Relaxed structures from a DFT study of Mo(NH3)I3 adsorbed on Mo/N-terminated β-Mo2N(001)

They can include metastable forms and reference structures, such as a clean host or a free molecule. Learned potentials proposed many of the starting structures, and made any amorphous part.

A slab (H3I3Mo73N37), relaxed in rev-vdW-DF2 with the first 72 atoms held:
116
Lattice="12.0037 0 0 -3.0009 9.0027 0 0 0 27.5" pbc="T T F"
Mo 1.511 1.5 6
Mo 7.512 1.5 6
Mo -1.49 4.501 6
Mo 4.511 4.501 6
Mo 1.51 7.502 6
Mo 7.512 7.502 6
N 0.01 0 6.094
N 6.012 0 6.094
N 3.011 3.001 6.094
N 9.013 3.001 6.094
N 0.01 6.002 6.094
N 6.012 6.002 6.094
Mo 4.511 1.5 6.189
Mo 10.513 1.5 6.189
Mo 1.511 4.501 6.189
Mo 7.512 4.501 6.189
Mo -1.49 7.502 6.189
Mo 4.511 7.502 6.189
Mo 3.011 0 7.997
Mo 9.013 0 7.997
Mo 0.01 3.001 7.997
Mo 6.012 3.001 7.997
Mo 3.011 6.002 7.997
Mo 9.013 6.002 7.997
N 1.511 1.5 8.091
N 7.512 1.5 8.091
N -1.49 4.501 8.091
N 4.511 4.501 8.091
N 1.51 7.502 8.091
N 7.512 7.502 8.091
Mo 0.01 0 8.185
Mo 6.012 0 8.185
Mo 3.011 3.001 8.185
Mo 9.013 3.001 8.185
Mo 0.01 6.002 8.185
Mo 6.012 6.002 8.185
Mo 4.511 1.5 9.993
Mo 10.513 1.5 9.993
Mo 1.511 4.501 9.993
Mo 7.512 4.501 9.993
Mo -1.49 7.502 9.993
Mo 4.511 7.502 9.993
N 3.011 0 10.088
N 9.013 0 10.088
N 0.01 3.001 10.088
N 6.012 3.001 10.088
N 3.011 6.002 10.088
N 9.013 6.002 10.088
Mo 1.511 1.5 10.182
Mo 7.512 1.5 10.182
Mo -1.49 4.501 10.182
Mo 4.511 4.501 10.182
Mo 1.51 7.502 10.182
Mo 7.512 7.502 10.182
Mo 0.01 0 11.99
Mo 6.012 0 11.99
Mo 3.011 3.001 11.99
Mo 9.013 3.001 11.99
Mo 0.01 6.002 11.99
Mo 6.012 6.002 11.99
N 4.511 1.5 12.084
N 10.513 1.5 12.084
N 1.511 4.501 12.084
N 7.512 4.501 12.084
N -1.49 7.502 12.084
N 4.511 7.502 12.084
Mo 3.011 0 12.178
Mo 9.013 0 12.178
Mo 0.01 3.001 12.178
Mo 6.012 3.001 12.178
Mo 3.011 6.002 12.178
Mo 9.013 6.002 12.178
N 9.012 3.008 14.038
N 0.005 5.995 14.028
N 3.034 8.988 14.025
Mo 1.492 1.528 14.096
Mo 7.519 1.492 14.134
N 3.01 3.001 14.06
Mo 10.449 4.579 14.094
N 6.005 5.987 14.07
Mo 1.54 7.469 14.064
N -2.994 9.001 14.064
Mo 10.473 1.449 14.249
Mo 4.524 1.502 14.225
Mo 4.484 4.504 14.197
Mo 1.586 4.559 14.244
Mo 7.489 7.511 14.158
Mo 7.551 4.519 14.277
Mo -1.503 7.482 14.268
Mo 4.505 7.495 14.27
Mo 0.082 8.974 15.912
Mo 9.059 0.041 16.022
Mo 5.983 0.076 16.039
Mo -0.04 3.048 16.049
Mo 5.972 2.988 15.993
Mo 2.982 5.963 16.03
Mo 9.011 6.014 15.999
Mo 3.108 2.934 16.112
Mo 9.058 2.969 16.079
Mo 0.062 5.973 16.081
Mo 6.054 5.992 16.058
N 1.56 7.501 16.13
Mo 8.967 8.948 16.1
N 1.631 1.346 16.223
N 7.514 1.522 16.22
N 4.542 4.539 16.346
N 10.475 4.564 16.274
N 7.502 7.477 16.356
Mo 0.61 1.924 17.864
I 4.541 1.524 18.227
I 9.777 1.42 18.524
I 1.575 5.732 18.596
N 0.569 2.724 20.018
H -0.104 3.495 20.084
H 1.48 3.121 20.27
H 0.312 2.024 20.722

A slab (H3I3Mo73N37, net moment 0.5 μB), relaxed in rev-vdW-DF2 with the first 72 atoms held:
116
Lattice="12.0037 0 0 -3.0009 9.0027 0 0 0 27.5" pbc="T T F"
Mo 1.511 1.5 6
Mo 7.512 1.5 6
Mo -1.49 4.501 6
Mo 4.511 4.501 6
Mo 1.51 7.502 6
Mo 7.512 7.502 6
N 0.01 0 6.094
N 6.012 0 6.094
N 3.011 3.001 6.094
N 9.013 3.001 6.094
N 0.01 6.002 6.094
N 6.012 6.002 6.094
Mo 4.511 1.5 6.189
Mo 10.513 1.5 6.189
Mo 1.511 4.501 6.189
Mo 7.512 4.501 6.189
Mo -1.49 7.502 6.189
Mo 4.511 7.502 6.189
Mo 3.011 0 7.997
Mo 9.013 0 7.997
Mo 0.01 3.001 7.997
Mo 6.012 3.001 7.997
Mo 3.011 6.002 7.997
Mo 9.013 6.002 7.997
N 1.511 1.5 8.091
N 7.512 1.5 8.091
N -1.49 4.501 8.091
N 4.511 4.501 8.091
N 1.51 7.502 8.091
N 7.512 7.502 8.091
Mo 0.01 0 8.185
Mo 6.012 0 8.185
Mo 3.011 3.001 8.185
Mo 9.013 3.001 8.185
Mo 0.01 6.002 8.185
Mo 6.012 6.002 8.185
Mo 4.511 1.5 9.993
Mo 10.513 1.5 9.993
Mo 1.511 4.501 9.993
Mo 7.512 4.501 9.993
Mo -1.49 7.502 9.993
Mo 4.511 7.502 9.993
N 3.011 0 10.088
N 9.013 0 10.088
N 0.01 3.001 10.088
N 6.012 3.001 10.088
N 3.011 6.002 10.088
N 9.013 6.002 10.088
Mo 1.511 1.5 10.182
Mo 7.512 1.5 10.182
Mo -1.49 4.501 10.182
Mo 4.511 4.501 10.182
Mo 1.51 7.502 10.182
Mo 7.512 7.502 10.182
Mo 0.01 0 11.99
Mo 6.012 0 11.99
Mo 3.011 3.001 11.99
Mo 9.013 3.001 11.99
Mo 0.01 6.002 11.99
Mo 6.012 6.002 11.99
N 4.511 1.5 12.084
N 10.513 1.5 12.084
N 1.511 4.501 12.084
N 7.512 4.501 12.084
N -1.49 7.502 12.084
N 4.511 7.502 12.084
Mo 3.011 0 12.178
Mo 9.013 0 12.178
Mo 0.01 3.001 12.178
Mo 6.012 3.001 12.178
Mo 3.011 6.002 12.178
Mo 9.013 6.002 12.178
Mo -1.495 4.501 13.937
N -0.002 0.006 14.038
N 3.028 2.992 14.047
N 9.008 3.006 14.045
N 6.03 0.012 14.058
Mo 1.528 1.475 14.094
N 0.008 6 14.063
N 6.014 6.006 14.07
Mo 1.507 7.512 14.097
Mo 7.532 1.516 14.191
Mo 4.513 4.489 14.175
Mo 7.524 7.526 14.192
Mo 4.504 1.504 14.272
Mo 10.497 1.481 14.282
Mo 1.49 4.518 14.258
Mo 7.486 4.485 14.256
Mo -1.456 7.51 14.281
Mo 4.518 7.503 14.264
Mo 0.034 3.035 15.956
Mo 5.984 2.994 15.982
Mo 2.994 3.075 16.041
N 10.485 4.424 15.97
Mo 9.01 5.948 15.988
Mo 3.016 6.018 15.96
Mo -0.019 8.977 16.008
Mo 5.996 8.985 16.006
Mo 6.013 0.012 16.053
Mo 8.924 2.965 16.08
Mo 5.984 6.01 16.063
Mo -2.976 8.951 16.086
N 1.527 1.518 16.157
N 1.531 7.488 16.247
Mo -0.073 6.034 16.346
N 7.481 7.503 16.326
N 7.466 1.463 16.367
N 4.518 4.508 16.359
I 8.705 4.643 18.52
Mo -0.719 6.002 18.455
H 1.57 7.463 18.592
I -1.691 8.607 18.679
I 0.44 3.456 18.786
N 1.118 6.907 19.336
H 1.795 6.193 19.626
H 0.955 7.532 20.134

A slab (H3I3Mo73N37, net moment 0.5 μB), relaxed in rev-vdW-DF2 with the first 72 atoms held:
116
Lattice="12.0037 0 0 -3.0009 9.0027 0 0 0 27.5" pbc="T T F"
Mo 1.511 1.5 6
Mo 7.512 1.5 6
Mo -1.49 4.501 6
Mo 4.511 4.501 6
Mo 1.51 7.502 6
Mo 7.512 7.502 6
N 0.01 0 6.094
N 6.012 0 6.094
N 3.011 3.001 6.094
N 9.013 3.001 6.094
N 0.01 6.002 6.094
N 6.012 6.002 6.094
Mo 4.511 1.5 6.189
Mo 10.513 1.5 6.189
Mo 1.511 4.501 6.189
Mo 7.512 4.501 6.189
Mo -1.49 7.502 6.189
Mo 4.511 7.502 6.189
Mo 3.011 0 7.997
Mo 9.013 0 7.997
Mo 0.01 3.001 7.997
Mo 6.012 3.001 7.997
Mo 3.011 6.002 7.997
Mo 9.013 6.002 7.997
N 1.511 1.5 8.091
N 7.512 1.5 8.091
N -1.49 4.501 8.091
N 4.511 4.501 8.091
N 1.51 7.502 8.091
N 7.512 7.502 8.091
Mo 0.01 0 8.185
Mo 6.012 0 8.185
Mo 3.011 3.001 8.185
Mo 9.013 3.001 8.185
Mo 0.01 6.002 8.185
Mo 6.012 6.002 8.185
Mo 4.511 1.5 9.993
Mo 10.513 1.5 9.993
Mo 1.511 4.501 9.993
Mo 7.512 4.501 9.993
Mo -1.49 7.502 9.993
Mo 4.511 7.502 9.993
N 3.011 0 10.088
N 9.013 0 10.088
N 0.01 3.001 10.088
N 6.012 3.001 10.088
N 3.011 6.002 10.088
N 9.013 6.002 10.088
Mo 1.511 1.5 10.182
Mo 7.512 1.5 10.182
Mo -1.49 4.501 10.182
Mo 4.511 4.501 10.182
Mo 1.51 7.502 10.182
Mo 7.512 7.502 10.182
Mo 0.01 0 11.99
Mo 6.012 0 11.99
Mo 3.011 3.001 11.99
Mo 9.013 3.001 11.99
Mo 0.01 6.002 11.99
Mo 6.012 6.002 11.99
N 4.511 1.5 12.084
N 10.513 1.5 12.084
N 1.511 4.501 12.084
N 7.512 4.501 12.084
N -1.49 7.502 12.084
N 4.511 7.502 12.084
Mo 3.011 0 12.178
Mo 9.013 0 12.178
Mo 0.01 3.001 12.178
Mo 6.012 3.001 12.178
Mo 3.011 6.002 12.178
Mo 9.013 6.002 12.178
Mo -1.495 4.501 13.936
N -0.002 0.006 14.038
N 3.028 2.992 14.047
N 9.008 3.006 14.045
N 6.03 0.012 14.058
Mo 1.528 1.475 14.093
N 0.008 6 14.063
N 6.014 6.006 14.07
Mo 1.508 7.512 14.097
Mo 7.532 1.516 14.191
Mo 4.513 4.488 14.175
Mo 7.525 7.526 14.193
Mo 4.504 1.505 14.271
Mo 10.497 1.481 14.282
Mo 1.49 4.518 14.257
Mo 7.487 4.485 14.256
Mo -1.456 7.51 14.281
Mo 4.519 7.504 14.264
Mo 0.034 3.034 15.956
Mo 5.984 2.994 15.982
Mo 2.995 3.075 16.041
N 10.485 4.425 15.97
Mo 9.01 5.947 15.986
Mo 3.016 6.018 15.96
Mo -0.019 8.977 16.009
Mo 5.996 8.985 16.007
Mo 6.012 0.013 16.052
Mo 8.925 2.965 16.081
Mo 5.984 6.01 16.063
Mo -2.975 8.95 16.085
N 1.527 1.518 16.155
N 1.532 7.488 16.246
Mo -0.071 6.032 16.347
N 7.481 7.503 16.327
N 7.467 1.463 16.367
N 4.519 4.509 16.359
I 8.711 4.647 18.522
Mo -0.707 5.996 18.459
H 1.574 7.471 18.596
I -1.669 8.605 18.672
I 0.441 3.444 18.789
N 1.138 6.891 19.331
H 1.826 6.173 19.587
H 0.985 7.491 20.15

A slab (H3I3Mo73N37), relaxed in rev-vdW-DF2 with the first 72 atoms held:
116
Lattice="12.0037 0 0 -3.0009 9.0027 0 0 0 27.5" pbc="T T F"
Mo 1.511 1.5 6
Mo 7.512 1.5 6
Mo -1.49 4.501 6
Mo 4.511 4.501 6
Mo 1.51 7.502 6
Mo 7.512 7.502 6
N 0.01 0 6.094
N 6.012 0 6.094
N 3.011 3.001 6.094
N 9.013 3.001 6.094
N 0.01 6.002 6.094
N 6.012 6.002 6.094
Mo 4.511 1.5 6.189
Mo 10.513 1.5 6.189
Mo 1.511 4.501 6.189
Mo 7.512 4.501 6.189
Mo -1.49 7.502 6.189
Mo 4.511 7.502 6.189
Mo 3.011 0 7.997
Mo 9.013 0 7.997
Mo 0.01 3.001 7.997
Mo 6.012 3.001 7.997
Mo 3.011 6.002 7.997
Mo 9.013 6.002 7.997
N 1.511 1.5 8.091
N 7.512 1.5 8.091
N -1.49 4.501 8.091
N 4.511 4.501 8.091
N 1.51 7.502 8.091
N 7.512 7.502 8.091
Mo 0.01 0 8.185
Mo 6.012 0 8.185
Mo 3.011 3.001 8.185
Mo 9.013 3.001 8.185
Mo 0.01 6.002 8.185
Mo 6.012 6.002 8.185
Mo 4.511 1.5 9.993
Mo 10.513 1.5 9.993
Mo 1.511 4.501 9.993
Mo 7.512 4.501 9.993
Mo -1.49 7.502 9.993
Mo 4.511 7.502 9.993
N 3.011 0 10.088
N 9.013 0 10.088
N 0.01 3.001 10.088
N 6.012 3.001 10.088
N 3.011 6.002 10.088
N 9.013 6.002 10.088
Mo 1.511 1.5 10.182
Mo 7.512 1.5 10.182
Mo -1.49 4.501 10.182
Mo 4.511 4.501 10.182
Mo 1.51 7.502 10.182
Mo 7.512 7.502 10.182
Mo 0.01 0 11.99
Mo 6.012 0 11.99
Mo 3.011 3.001 11.99
Mo 9.013 3.001 11.99
Mo 0.01 6.002 11.99
Mo 6.012 6.002 11.99
N 4.511 1.5 12.084
N 10.513 1.5 12.084
N 1.511 4.501 12.084
N 7.512 4.501 12.084
N -1.49 7.502 12.084
N 4.511 7.502 12.084
Mo 3.011 0 12.178
Mo 9.013 0 12.178
Mo 0.01 3.001 12.178
Mo 6.012 3.001 12.178
Mo 3.011 6.002 12.178
Mo 9.013 6.002 12.178
N 11.992 0.014 14.047
N 3.02 3.004 14.022
Mo 4.585 4.425 14.004
N 6.022 5.995 14.03
Mo 1.487 1.535 14.127
N 8.997 2.991 14.072
N -0.004 6 14.076
N 3.003 8.975 14.064
Mo 7.516 1.473 14.177
Mo -1.496 4.497 14.187
Mo 1.438 4.457 14.24
Mo -1.486 7.525 14.24
Mo 1.496 7.502 14.18
Mo 4.574 7.548 14.232
Mo 7.494 7.499 14.17
Mo 4.511 1.507 14.259
Mo 10.5 1.491 14.277
Mo 7.497 4.497 14.279
Mo 2.928 0.05 15.995
Mo 9.004 0.024 15.993
Mo 6.025 2.972 15.972
Mo 0.042 3.094 16.03
Mo 3.119 5.952 15.957
Mo 9.047 6.044 15.996
Mo 6.033 0.033 16.056
Mo 2.954 3.003 16.057
Mo 8.973 3.015 16.066
N 4.564 4.419 16.14
Mo 6 6.023 16.099
Mo -0.075 6.068 16.134
Mo -2.971 8.934 16.07
N 1.433 1.527 16.226
N 10.465 4.494 16.33
N 7.477 7.511 16.292
N 7.537 1.503 16.394
N 1.377 7.671 16.382
Mo 2.216 6.532 17.885
I -1.532 7.553 18.26
I 1.575 3.828 18.51
H 4.934 0.328 18.639
I 5.091 6.299 18.872
N 2.354 8.509 19.106
H 3.32 8.749 19.36
H 1.833 8.374 19.983

A slab (H3I3Mo73N37), relaxed in rev-vdW-DF2 with the first 72 atoms held:
116
Lattice="12.0037 0 0 -3.0009 9.0027 0 0 0 27.5" pbc="T T F"
Mo 1.511 1.5 6
Mo 7.512 1.5 6
Mo -1.49 4.501 6
Mo 4.511 4.501 6
Mo 1.51 7.502 6
Mo 7.512 7.502 6
N 0.01 0 6.094
N 6.012 0 6.094
N 3.011 3.001 6.094
N 9.013 3.001 6.094
N 0.01 6.002 6.094
N 6.012 6.002 6.094
Mo 4.511 1.5 6.189
Mo 10.513 1.5 6.189
Mo 1.511 4.501 6.189
Mo 7.512 4.501 6.189
Mo -1.49 7.502 6.189
Mo 4.511 7.502 6.189
Mo 3.011 0 7.997
Mo 9.013 0 7.997
Mo 0.01 3.001 7.997
Mo 6.012 3.001 7.997
Mo 3.011 6.002 7.997
Mo 9.013 6.002 7.997
N 1.511 1.5 8.091
N 7.512 1.5 8.091
N -1.49 4.501 8.091
N 4.511 4.501 8.091
N 1.51 7.502 8.091
N 7.512 7.502 8.091
Mo 0.01 0 8.185
Mo 6.012 0 8.185
Mo 3.011 3.001 8.185
Mo 9.013 3.001 8.185
Mo 0.01 6.002 8.185
Mo 6.012 6.002 8.185
Mo 4.511 1.5 9.993
Mo 10.513 1.5 9.993
Mo 1.511 4.501 9.993
Mo 7.512 4.501 9.993
Mo -1.49 7.502 9.993
Mo 4.511 7.502 9.993
N 3.011 0 10.088
N 9.013 0 10.088
N 0.01 3.001 10.088
N 6.012 3.001 10.088
N 3.011 6.002 10.088
N 9.013 6.002 10.088
Mo 1.511 1.5 10.182
Mo 7.512 1.5 10.182
Mo -1.49 4.501 10.182
Mo 4.511 4.501 10.182
Mo 1.51 7.502 10.182
Mo 7.512 7.502 10.182
Mo 0.01 0 11.99
Mo 6.012 0 11.99
Mo 3.011 3.001 11.99
Mo 9.013 3.001 11.99
Mo 0.01 6.002 11.99
Mo 6.012 6.002 11.99
N 4.511 1.5 12.084
N 10.513 1.5 12.084
N 1.511 4.501 12.084
N 7.512 4.501 12.084
N -1.49 7.502 12.084
N 4.511 7.502 12.084
Mo 3.011 0 12.178
Mo 9.013 0 12.178
Mo 0.01 3.001 12.178
Mo 6.012 3.001 12.178
Mo 3.011 6.002 12.178
Mo 9.013 6.002 12.178
N 9.012 3.007 14.032
Mo 10.443 4.559 13.979
Mo 1.514 1.489 14.143
N 3.014 2.974 14.062
N 0.017 5.971 14.07
N 6.005 5.992 14.064
N -2.997 8.994 14.065
N 3.025 8.982 14.067
Mo 7.537 1.5 14.158
Mo 10.472 1.45 14.232
Mo 1.574 4.542 14.222
Mo 4.496 4.507 14.171
Mo 1.536 7.441 14.182
Mo -1.469 7.488 14.227
Mo 7.488 7.53 14.171
Mo 4.517 1.491 14.262
Mo 7.514 4.485 14.259
Mo 4.537 7.509 14.269
Mo 9.058 0.034 16.024
Mo 5.989 2.994 15.976
Mo -0.045 3.081 15.973
Mo 3.022 5.941 16.03
Mo 9.041 6.02 15.964
Mo 0.077 8.94 15.979
Mo 6.018 0.043 16.053
Mo 8.99 2.919 16.073
Mo 3.036 3.032 16.069
N 10.483 4.54 16.107
Mo 6.063 5.957 16.052
Mo 0.122 6.077 16.129
Mo -2.95 8.889 16.119
N 1.687 1.367 16.307
N 7.472 1.505 16.296
N 4.569 4.499 16.343
N 1.635 7.53 16.309
N 7.47 7.494 16.326
Mo 0.509 2.024 17.847
I -1.614 7.403 18.223
I 1.672 5.205 18.506
I 9.825 1.642 18.582
H 3.238 1.646 18.717
N 2.387 1.791 19.285
H 2.296 0.968 19.892
H 2.563 2.608 19.879

A slab (H3I3Mo73N37), relaxed in rev-vdW-DF2 with the first 72 atoms held:
116
Lattice="12.0037 0 0 -3.0009 9.0027 0 0 0 27.5" pbc="T T F"
Mo 1.511 1.5 6
Mo 7.512 1.5 6
Mo -1.49 4.501 6
Mo 4.511 4.501 6
Mo 1.51 7.502 6
Mo 7.512 7.502 6
N 0.01 0 6.094
N 6.012 0 6.094
N 3.011 3.001 6.094
N 9.013 3.001 6.094
N 0.01 6.002 6.094
N 6.012 6.002 6.094
Mo 4.511 1.5 6.189
Mo 10.513 1.5 6.189
Mo 1.511 4.501 6.189
Mo 7.512 4.501 6.189
Mo -1.49 7.502 6.189
Mo 4.511 7.502 6.189
Mo 3.011 0 7.997
Mo 9.013 0 7.997
Mo 0.01 3.001 7.997
Mo 6.012 3.001 7.997
Mo 3.011 6.002 7.997
Mo 9.013 6.002 7.997
N 1.511 1.5 8.091
N 7.512 1.5 8.091
N -1.49 4.501 8.091
N 4.511 4.501 8.091
N 1.51 7.502 8.091
N 7.512 7.502 8.091
Mo 0.01 0 8.185
Mo 6.012 0 8.185
Mo 3.011 3.001 8.185
Mo 9.013 3.001 8.185
Mo 0.01 6.002 8.185
Mo 6.012 6.002 8.185
Mo 4.511 1.5 9.993
Mo 10.513 1.5 9.993
Mo 1.511 4.501 9.993
Mo 7.512 4.501 9.993
Mo -1.49 7.502 9.993
Mo 4.511 7.502 9.993
N 3.011 0 10.088
N 9.013 0 10.088
N 0.01 3.001 10.088
N 6.012 3.001 10.088
N 3.011 6.002 10.088
N 9.013 6.002 10.088
Mo 1.511 1.5 10.182
Mo 7.512 1.5 10.182
Mo -1.49 4.501 10.182
Mo 4.511 4.501 10.182
Mo 1.51 7.502 10.182
Mo 7.512 7.502 10.182
Mo 0.01 0 11.99
Mo 6.012 0 11.99
Mo 3.011 3.001 11.99
Mo 9.013 3.001 11.99
Mo 0.01 6.002 11.99
Mo 6.012 6.002 11.99
N 4.511 1.5 12.084
N 10.513 1.5 12.084
N 1.511 4.501 12.084
N 7.512 4.501 12.084
N -1.49 7.502 12.084
N 4.511 7.502 12.084
Mo 3.011 0 12.178
Mo 9.013 0 12.178
Mo 0.01 3.001 12.178
Mo 6.012 3.001 12.178
Mo 3.011 6.002 12.178
Mo 9.013 6.002 12.178
N 9.025 2.999 14.046
N -0.003 6.018 14.04
N 6.009 5.973 14.043
N 3.032 9 14.027
Mo 7.581 1.417 14.076
N 3.007 2.996 14.071
Mo 1.488 7.531 14.092
N 9.002 8.995 14.063
Mo 1.51 1.502 14.176
Mo 4.45 1.453 14.234
Mo -1.487 4.519 14.158
Mo 1.53 4.528 14.235
Mo 4.525 4.493 14.157
Mo 7.572 4.56 14.245
Mo 7.492 7.467 14.165
Mo 10.493 1.469 14.261
Mo -1.505 7.49 14.265
Mo 4.524 7.505 14.283
Mo 9.041 0.009 15.993
Mo 3.047 0.072 16.007
Mo 0.04 3.041 15.991
Mo 6.113 2.951 16.043
Mo 9.036 2.988 16.039
Mo 2.933 6.041 15.955
Mo 9.018 6.018 15.993
Mo 11.997 0.011 16.052
Mo 5.967 0.052 16.056
Mo 2.928 3.033 16.123
Mo 0.014 5.911 16.065
Mo 6.043 6.037 16.116
N 1.452 7.526 16.179
N 7.577 1.444 16.286
N 1.462 1.488 16.321
N 10.456 4.496 16.311
N 4.368 4.639 16.322
N 7.548 7.521 16.326
Mo 5.111 3.485 17.934
I 1.406 4.511 18.242
I 4.356 0.757 18.509
I 5.756 6.082 18.985
H 7.112 2.002 19.224
N 6.621 2.85 19.531
H 7.317 3.599 19.615
H 6.249 2.67 20.47
